Simulation summary

r2SCAN run on monoclinic NiCu₇ intermetallic [P2/m], neutral Cu vacancy defect (site 2 of 5), 32 atoms per supercell finished: mean outward shift of the defect site's first shell of neighbours = -0.025 Å, largest shift of a host atom = 0.040 Å
PBEsol run on tetragonal magnesium scandium germanide (MgSc₂Ge₂) [P4/mbm], (1 0 1) face, slab thickness = 12.0 Å finished: surface energy = 1.62 J/m²
HSE12s run on rhombohedral Ni₃Fe intermetallic [R-3m], (11-20) face, slab thickness = 6.2 Å (remark: doubtful: the run may have ended in a false, metastable or unconverged electronic or spin state) finished: work function = 3.86 eV
LDA run on cubic calcium hafnium oxide (Ca₆HfO₈) [Fm-3m] finished: theoretical band gap = 4.01 eV
PBEsol run on rhombohedral AuSbO₂ [R-3m] finished: volume = 17.0 Å³ per atom
SG4 run on rhombohedral Sn₄SbP₂ (10-11) [R-3m], slab thickness = 10.5 Å finished: theoretical band gap = 0.00 eV
HSE06 run on tetragonal FePt₄Pd intermetallic [P4/mmm], (1 0 1) face, slab thickness = 10.6 Å (remark: doubtful) finished: work function = 4.98 eV
GAM run on Hf3Nb4C2N5 [P1], Se substituting for N (site 3 of 5), 1 in 10 (remark: doubtful: it includes the strain energy of another functional's geometry) finished: substitution energy = 4.07 eV
PBEsol run on tetragonal rhodium cobalt phosphide (RhCoP) [P4/nmm], (1 0 0) face, slab thickness = 8.8 Å finished: surface energy = 2.33 J/m²
r²SCAN+D3(BJ) run on orthorhombic gold fluoride (AuF₂) [Cmce], ultrathin sheet, layer count 1 finished: work function = 6.53 eV
HSE06 run on orthorhombic SrMg₂In₆ intermetallic [Immm], (1 0 0) face, slab thickness = 8.9 Å finished: work function = 3.80 eV
WC run on Ca3ScAu4 [P4/mmm] finished: density of states within about 0.4 eV of the Fermi level = 0.644 states/eV per atom
MS1 run on triclinic sodium lead chloride (Na₃Pb₂Cl₈) [P-1] (remark: doubtful: it includes the strain energy of another functional's geometry) finished: formation energy = -1.37 eV per atom
PBEsol+D3 run on Ca2SnSe4 [Pbam], (010) surface, 5.8 Å film finished: electron affinity = 4.19 eV
PET-OMAD-S (machine-learned potential) run on cubic Sc₂ZnGa intermetallic [Fm-3m], (1 1 0) face, slab thickness = 9.3 Å finished: surface energy = 1.36 J/m²
r2SCAN run on trigonal hafnium zirconium chromium nitride (Hf₂Zr₃CrN₆) [P-3m1], Zr-site Sc (site 2 of 2), 1 of 9 replaced finished: density of states within about 0.4 eV of the Fermi level = 0.257 states/eV per atom, spin polarisation near the Fermi level = -17.80 %, largest spin moment on one atom = 2.247 μB
BEEF-vdW run on monoclinic Rh₂Ga₅ intermetallic [C2/c] finished: density of states within about 0.4 eV of the Fermi level = 0.239 states/eV per atom
HISS run on tetragonal lanthanum rhodium phosphide (LaRh₂P₂) [P4/nmm], (1 0 0) face, slab thickness = 12.5 Å finished: work function = 4.00 eV
HSE06 run on tetragonal MgInAl intermetallic [P4/nmm] finished: theoretical band gap = 0.00 eV
GAM run on hexagonal Ti₅Sn₃ intermetallic [P6₃/mcm], Sn-site Bi, 1 of 12 replaced finished: density of states within about 0.4 eV of the Fermi level = 0.968 states/eV per atom
EAM (force field) run on orthorhombic Au₃Cu₂ intermetallic [Fmmm] finished: bulk modulus = 136 GPa
HSE06 run on orthorhombic CuSiO₃ [Pmma] (remark: not the ground state) finished: theoretical gap between filled and empty levels = 3.804 eV, largest spin moment on one atom = 0.777 μB
PBEsol run on cubic Ni₃In intermetallic [Pm-3m], Ni-site Pt, 1 of 24 replaced finished: substitution energy = -0.47 eV
PBEsol+D3(BJ) run on theta-Al₂O₃ (0 0 1), slab thickness = 10.9 Å (remark: doubtful: it includes the strain energy of another functional's geometry) finished: surface energy = 2.10 J/m² [expt.: Al2O3 (phase not stated): mean surface energy 0.905 J/m² (face)]